Simulation summary

When the reaction O-H* + BCl3 → O-BCl2* + HCl (first ligand exchange) on amorphous SiO2 with 4.1 OH per nm² (1.45 nm² cell) is calculated with ωB97M-V//r2SCAN+rVV10 with a CCSD(T) cluster correction (remark: not checked against measurements; one patch of a glass that a learned potential made), the pre-reaction adsorption energy, negative when bound is -0.77 eV, the reaction energy from separated reactants to separated products is -0.55 eV, the reaction energy from separated reactants to adsorbed products, before desorption is -0.86 eV and the E_des (product) is 0.31 eV.